Compound & System & Method & Remark & Core-level C 1s binding-energy shift (relative to C bonded to H, C and N in gaseous imidazole, 1.37 and 1.37 Å from its heavy neighbours) [eV] & Initial-state part of the C 1s shift (relative to C bonded to H, C and N in gaseous imidazole, 1.37 and 1.37 Å from its heavy neighbours) [eV] & Final-state (screening) part of the C 1s shift (relative to C bonded to H, C and N in gaseous imidazole, 1.37 and 1.37 Å from its heavy neighbours) [eV] \\
\hline
amorphous SiO2 with 4.1 OH per nm² & C atom (in a molecule with no bond to the surface; bonded to H, C and N; one of 2 alike) of intact adsorbed imidazole, coverage 0.69 per nm² & r2SCAN ΔSCF on r2SCAN+rVV10 geometries & not checked against measurements; one small patch, and a learned potential made the glass; the surface is metastable, as it has a lower form & -0.06 & 0.72 & -0.78 \\